When Pu<sub>6</sub>VO<sub>12</sub> (plutonium vanadium oxide) in P-1 is calculated with r2SCAN+U, the mean Bader charge on plutonium atoms is 2.29 e, the mean Bader charge on vanadium atoms is 1.96 e and the mean Bader charge on oxygen atoms is -1.31 e.

We ran r²SCAN on the Sr-Ag-Ga-Sn compound SrAgGaSn<sub>2</sub> in I-4m2 and found that its mean Bader charge on strontium atoms is 1.44 e, its mean Bader charge on silver atoms is -0.46 e, its mean Bader charge on gallium atoms is -0.14 e and its mean Bader charge on tin atoms is -0.42 e.

When Sr<sub>2</sub>FeHfO<sub>6</sub> (strontium iron hafnium oxide) in P4/mmm is calculated with r2SCAN+U, the mean Bader charge on strontium atoms is 1.64 e, the mean Bader charge on iron atoms is 1.96 e, the mean Bader charge on hafnium atoms is 2.68 e and the mean Bader charge on oxygen atoms is -1.32 e.

When the In-Ga-Sn compound In<sub>2</sub>GaSn<sub>3</sub> in C2/m is calculated with r²SCAN, the mean Bader charge on indium atoms is 0.14 e, the mean Bader charge on gallium atoms is -0.13 e and the mean Bader charge on tin atoms is -0.05 e.

We ran r²SCAN on full-Heusler HfMnRh<sub>2</sub> and found that its mean Bader charge on hafnium atoms is 1.72 e, its mean Bader charge on manganese atoms is 0.71 e and its mean Bader charge on rhodium atoms is -1.21 e.

We ran r²SCAN on the V-Mo compound V<sub>5</sub>Mo in C2/m and found that its mean Bader charge on vanadium atoms is 0.23 e and its mean Bader charge on molybdenum atoms is -1.15 e.

When Rb<sub>8</sub>ZrMo<sub>6</sub>O<sub>24</sub> (rubidium zirconium molybdenum oxide) in C2/m is calculated with r²SCAN, the mean Bader charge on rubidium atoms is 0.89 e, the mean Bader charge on zirconium atoms is 2.75 e, the mean Bader charge on molybdenum atoms is 2.69 e and the mean Bader charge on oxygen atoms is -1.08 e.

We ran r²SCAN on the Cr-Co-Ga compound CrCo<sub>5</sub>Ga<sub>4</sub> in P4/mmm and found that its mean Bader charge on chromium atoms is 0.70 e, its mean Bader charge on cobalt atoms is -0.38 e and its mean Bader charge on gallium atoms is 0.30 e.

When Mg<sub>5</sub>Sb<sub>3</sub> (magnesium antimonide) in Cm is calculated with r2SCAN+rVV10, the mean Bader charge on magnesium atoms is 1.49 e and the mean Bader charge on antimony atoms is -2.34 e.

When BiSb<sub>3</sub>Te<sub>3</sub>S<sub>3</sub> in Cm is calculated with r2SCAN+rVV10, the mean Bader charge on bismuth atoms is 0.99 e, the mean Bader charge on antimony atoms is 0.94 e, the mean Bader charge on tellurium atoms is -0.37 e and the mean Bader charge on sulfur atoms is -0.89 e.

We ran r2SCAN+rVV10 on gold monosulfide in C2/m and found that its mean Bader charge on gold atoms is 0.30 e and its mean Bader charge on sulfur atoms is -0.30 e.

We ran r2SCAN+rVV10 on C<sub>14</sub>H<sub>15</sub>N<sub>3</sub>O<sub>4</sub>S in P-1 and found that its mean Bader charge on carbon atoms is 0.27 e, its mean Bader charge on hydrogen atoms is 0.13 e, its mean Bader charge on oxygen atoms is -0.85 e, its mean Bader charge on nitrogen atoms is -0.74 e and its mean Bader charge on sulfur atoms is -0.03 e.